DFT results

With r2SCAN, we obtain for a single Ir interstitial in low-density amorphous SiO2 (in the +1 charge state, mean over the most stable site of each cell) (remark: the glass is a bond-switching model) a Bader charge of Ir of 0.45 e and a net spin moment of 1 μB.
With r2SCAN, we obtain for an extra Ir atom in borosilicate glass with four B to 15 Si (charge +3, mean over cells' lowest sites) (remark: the glass is a bond-switching model) a Bader charge of Ir of 1.46 e and a net spin moment of 0.0 μB.
Calculations on a surface Ir atom (bonded to 9 Ir, and to S of the adsorbate; 1.0 Å below the adsorbate-free surface's top heavy atom) beside intact adsorbed SF4 on p(2×2)-O/Ir(111) (0.25 ML, fcc hollow) (adsorption density 0.98 nm⁻²) with r2SCAN on r2SCAN+rVV10 geometries (remark: at best metastable, as a reacted form is lower) yield a Bader charge of Ir (ground state) of 0.00 e and a Bader charge of Ir (with the core hole, counting its charge) of -0.16 e.
With r2SCAN, we obtain for iridium interstitial in amorphous GeS2 (in the +1 charge state, mean over the most stable site of each cell) (remark: a learned potential made the glass; the guest binds to a flaw of the glass in some cells) a Bader charge of Ir of 0.04 e and a net spin moment of 0.0 μB.
With r2SCAN, we obtain for an extra Ir atom in amorphous GeO2 (charge +2, mean over cells' lowest sites) (remark: a learned potential made the glass) a Bader charge of Ir of 1.14 e and a net spin moment of 1 μB.
Calculations on iridium interstitial in amorphous In2O3 (charge q = -1, average of all cells) with r2SCAN (remark: a learned potential made the glass) yield a Bader charge of Ir (at the start of migration) of 0.47 e, a net spin moment (at the start of migration) of 0.0 μB, a distance from Ir to its nearest atom (at the start of migration) of 2.00 Å and a strain energy of the glass (at the start of migration) of 2.37 eV.
With r2SCAN, we obtain for Ir on Si's site in Ni3Si (Pm-3m) a Bader charge of Ir of -0.48 e, a magnetic moment of Ir of 0.85 μB, a relaxation volume of 6.1 Å³ and a shortest Ir-Ni distance of 2.49 Å.
With r2SCAN, we obtain for interstitial Ir (Ir_i) diffusion in cubic cobalt disilicide (CoSi2) (#225) a Bader charge of Ir (at the transition state) of -1.53 e, a magnetic moment of Ir (at the transition state) of 0.01 μB, a relaxation volume (at the transition state) of 17.9 Å³, a shortest Ir-Si distance (at the transition state) of 2.34 Å and a shortest Ir-Co distance (at the transition state) of 2.64 Å.